compound  space group  system  functional  remark  surface energy per unit area [J m⁻²]
Ag2ScInS4  Imma  (110) surface  r2SCAN meta-GGA  -  0.39
(0001)-oriented GdAu$_3$O$_6$ surface  P$\bar{3}$m1  -  r2SCAN meta-GGA  may be polar  1.12
(105)-oriented Ca$_3$YO$_4$ surface  I4/mmm  -  DFT (PBEsol)  -  1.00
(110)-oriented ScGaTi$_2$NbSbO$_{12}$ surface  Cm  -  r2SCAN meta-GGA  -  1.11
(112)-oriented BaSeF surface  C2/m  -  r2SCAN meta-GGA  perhaps lowered by a distortion  0.26
(110)-oriented CsSnBi surface  Cmc2$_1$  -  r2SCAN meta-GGA  -  0.29
(10$\bar{2}$)-oriented Ga$_7$AlSb$_4$As$_4$ surface  P2  -  r2SCAN+rVV10  -  0.77
KBiP2S6(100) slab  No. 4  -  r2SCAN meta-GGA  -  0.17
(110)-oriented gamma-CuCl surface  -  -  r2SCAN+rVV10  -  0.19
YMnCo4  P-6m2  (21-31) surface  r2SCAN meta-GGA  -  2.06
YHfN2Cl  P3m1  (11-20) surface  r2SCAN meta-GGA  -  1.28
(103)-oriented AgCuHgSnTe$_4$ surface  I$\bar{4}$  -  r2SCAN+rVV10  -  0.46
CaBe2Ge2-type Ir2PrSi2  -  (201) slab  r2SCAN meta-GGA  -  1.75
(107)-oriented Sr$_6$CaBi$_2$F$_{10}$ surface  I4/mmm  -  r2SCAN meta-GGA  -  0.55
CsRbHfMoN4  P213  (111) surface  r2SCAN meta-GGA  may be polar  1.09
PtTe5  P21/m  (001) surface  r2SCAN+rVV10  -  0.18
(10$\bar{1}$1)-oriented BaHfSe$_3$ surface  P6$_3$/mmc  -  r2SCAN+U  perhaps lowered by a distortion  0.46
YPb3  Pm-3m  (221) surface  r2SCAN meta-GGA  -  0.46
(111)-oriented Cs$_4$MgBi$_2$ surface  Pbca  -  r2SCAN meta-GGA  -  0.17
(111)-oriented B$_2$NOF$_7$ surface  P1  -  r2SCAN+rVV10  may be polar  0.29
(110)-oriented LaNi$_2$B$_2$C surface  I4/mmm  spin-unpolarized  r2SCAN meta-GGA  -  1.48
(001)-oriented KNi$_2$CoO$_6$ surface  Cmcm  spin-unpolarized  r2SCAN+U  -  0.43
(10$\bar{2}$)-oriented Cs$_4$BeBiAs surface  P2$_1$/m  -  r2SCAN+rVV10  -  0.26
(10$\bar{1}$)-oriented Sn$_3$S$_4$ surface  C2/m  -  r2SCAN+rVV10  -  0.30